Calculated properties

Task: estimate the HSE result for trigonal SrAg2S2 [P-3m1, #164].
Answer: average volume per atom 22 Å³/atom

Task: estimate the HSE result for tetragonal CaMg2Pt2 [I4/mmm, #139] (in the CaMg2Au2 lattice).
Answer: N(E) within ~0.2 eV of E_F 0.306 states/eV per atom

Q: What does r²SCAN give for cubic NbMnRuIr [F-43m, #216] (+1% biaxial strain parallel to (111), zero out-of-plane strain)?
A: The calculated bandgap is 0.0 eV.

Q: What does GGA-PBEsol give for hexagonal LaYNi4In2 [P-6m2, #187]?
A: The N(E) within ~0.2 eV of E_F is 0.613 states/eV per atom, the G_H is 34.00 GPa, the Young's modulus (Voigt–Reuss–Hill average) is 89.89 GPa, the elastic stiffness constant C11 is 157.2 GPa, the elastic stiffness constant C12 is 95.94 GPa and the elastic stiffness constant C13 is 54.21 GPa.

Task: estimate the HSE result for orthorhombic Sc2HfN3 [Immm, #71].
Answer: N(E) within ~0.2 eV of E_F 0.153 states/eV per atom, G_H 188.8 GPa, Young's modulus (Voigt–Reuss–Hill average) 448.6 GPa, ν_VRH 0.188, polycrystalline longitudinal sound velocity 8.053 km/s and transverse elastic wave velocity in the polycrystal 4.992 km/s

Task: estimate the SCAN result for tetragonal LaMg6Al2 [P4/mmm, #123].
Answer: N(E) within ~0.2 eV of E_F 0.369 states/eV per atom

Task: estimate the GGA-PBEsol result for monoclinic Cu2ZrS3 [C2/m, #12].
Answer: bulk modulus K 61 GPa

Task: estimate the r²SCAN result for orthorhombic Ta6NiPt3 [Amm2, #38] (+0.75% equibiaxial strain in (100)) (remark: without LO-TO splitting).
Answer: highest Γ-point phonon frequency 182 cm^-1

Task: estimate the MACE-MPA-0 (machine-learned potential) result for tetragonal PtAu3 [P4/mmm, #123].
Answer: average volume per atom 17 Å³/atom

Task: estimate the HSE result for tetragonal ScTiCu4Al2 [P4/mmm, #123].
Answer: N(E) within ~0.2 eV of E_F 0.223 states/eV per atom

Q: What does rVV10 give for rhombohedral CaAgSeCl [R-3m, #166]?
A: The calculated smallest direct gap is 1.389 eV.

Task: estimate the HSE06+D3(BJ) result for orthorhombic InGaO3 [Cmc2_1, #36] (uniaxially strained by +0.75% along [100]).
Answer: calculated bandgap 3.3 eV
In experiments on unstrained InGaO3 (β-Ga2O3 type, C2/m), the band gap is 3.3 eV (approximate).

Q: What does HSE03 give for orthorhombic V6Mo3ZnW2 [Immm, #71]?
A: The N(E) within ~0.4 eV of E_F is 0.660 states/eV per atom.

Task: estimate the HSE12+SOC result for rhombohedral Zn5S2Se2Te [R3m, #160] (+1.5% equibiaxial strain in (10-10)).
Answer: calculated smallest direct gap 1.080 eV, E_strained − E_unstrained 3.744 meV/atom and ⟨σ_∥⟩ (tension positive) 1.726 GPa

Task: estimate the DFT-LDA result for rhombohedral GeSn9 [R3m, #160] (-1.5% equibiaxial strain in (0001)).
Answer: N(E) within ~0.2 eV of E_F 0.048 states/eV per atom, E_strained − E_unstrained 4.955 meV/atom and ⟨σ_∥⟩ (tension positive) -1.693 GPa

Task: estimate the HSEsol result for tetragonal Na2CuPS4 [I-4, #82].
Answer: calculated bandgap 3.4 eV